DFT results

mBJ gives H6PdRb2 (Fm-3m) (under biaxial strain of +1% in the (001) plane) (remark: doubtful) a directionally averaged hole effective mass (harmonic mean) of 4.956 m_e.

r²SCAN gives HgMg2Te5Zn2 (I-4m2) a mean atomic volume of 32 Å³ per atom.

CHGNet 0.3.0 (machine-learned potential) gives B2C2LiNa (P-6m2) (+2% uniaxial strain parallel to [0001]) a ΔE vs. the undeformed cell of 1.124 meV per atom and a uniaxial stress (+ tensile, − compressive) of 2.324 GPa.

GGA-PBEsol gives Fe3Mn2Pt3 (R3m) (P = 6 GPa) (remark: doubtful: the run may have ended in a false, metastable or unconverged electronic or spin state) a lattice parameter along the a axis of 2.684 Å, a length of lattice vector c of 50.25 Å, a density ρ of 13.71 g/cm^3, a mean distance to the closest neighbouring atom of 2.570 Å, a minimum first-shell distance around Pt of 2.621 Å and a distance from Pt to its farthest first-shell neighbor of 2.684 Å.

r²SCAN gives Ca3Au2AgTl3 (P-62m) (+1.5% biaxial strain in the (0001) plane) a lattice parameter along the a axis of 8.258 Å, a length of lattice vector c of 3.804 Å, a density ρ of 9.130 g/cm^3, a mean distance to the closest neighbouring atom of 3.033 Å, a minimum first-shell distance around Ca of 3.158 Å and a distance from Ca to its farthest first-shell neighbor of 3.804 Å.

HSE12s gives O7TaY3 (Cmcm) a theoretical E_gap of 5.4 eV.

Experiment gives CuZn (Pm-3m) a formation enthalpy of -24.1 kJ/mol (ordered). WC predicts that β-brass (CuZn) (Pm-3m) has an E_form of -0.1 eV atom⁻¹.

vdW-DF3-opt1 predicts that MnMo2Ti (F-43m) has a mean atomic volume of 14 Å³ per atom.

HSE gives Cu2La2O5 (P4_2/m) a theoretical E_gap of 0.0 eV.

GW (G0W0@HSE06) predicts that Cu2In2Te3S (C2) has a theoretical minimum direct band gap of 0.976 eV.

GGA-PBEsol gives Cs2Hg2Te3 (C2/m) (shear strain of +4.5% between the [100] and [010] directions) a ΔE vs. the undeformed cell of 2.598 meV per atom and a shear stress component of 0.438 GPa.

r²SCAN predicts that orthorhombic lanthanum tantalate (-1.5% uniaxial strain parallel to [100]) (remark: doubtful) has a directionally averaged hole effective mass (harmonic mean) of 2.303 m_e.

HSE predicts that Pb3SSn3Te5 (Cm) (under biaxial strain of -0.8% in the (001) plane) has a mean atomic volume of 32 Å³ per atom.

GGA-PBEsol gives Cu5NiPt4 (P4/mmm) (under biaxial strain of +1% in the (001) plane) (remark: doubtful) a density of states within about 0.2 eV of the Fermi energy of 1.054 states/eV per atom, a spin polarization ratio near the Fermi energy of -17.77 % and a largest local magnetic moment (spin contribution) of 0.258 Bohr magnetons.

r²SCAN gives BeCd4S5 (I-4m2) a compression modulus of 66 GPa.

r²SCAN predicts that gamma titanium aluminide (+0.5% uniaxial strain parallel to [001]) has a mean atomic volume of 16 Å³ per atom.

GGA-PBEsol predicts that Mn3NbZn8 (P3m1) (P = 10 GPa) has a net magnetization of 0.6 μ_B/atom.

r²SCAN predicts that CaCdMo2O8 (I-4) (in the SrCaMo2O8 lattice) (remark: doubtful) has a directionally averaged hole effective mass (harmonic mean) of 2.479 m_e.

When SrFeO3 (Pm-3m) is measured, the ordered moment is 2.7 μB (cubic perovskite, for Fe, spiral order, near-stoichiometric oxygen). WC predicts that cubic perovskite SrFeO3 (Pm-3m) has a density of states within about 0.2 eV of the Fermi energy of 0.231 states/eV per atom, a spin polarization ratio near the Fermi energy of -28.41 % and a largest local magnetic moment (spin contribution) of 2.752 Bohr magnetons.

GGA-PBEsol gives BaCo2O6Sr (P4/mmm) (initial space group P4/mmm) a density of states within about 0.2 eV of the Fermi energy of 0.697 states/eV per atom, a spin polarization ratio near the Fermi energy of -75.28 % and a largest local magnetic moment (spin contribution) of 1.882 Bohr magnetons.

r2SCAN+D3(BJ) predicts that MgO4Sn3 (P4mm) has an E_form of -1.7 eV atom⁻¹.

GGA-PBEsol predicts that Co7Fe (Fm-3m) (under biaxial strain of +2% in the (001) plane) has a theoretical E_gap of 0.0 eV.

r²SCAN gives Au3Pt2Y3 (P-62m) a theoretical E_gap of 0.0 eV.

r2SCAN+D3(BJ) predicts that Au2CuZn (P4/mmm) (remark: doubtful: it includes the strain energy of another functional's geometry) has an E_form of -0.1 eV atom⁻¹.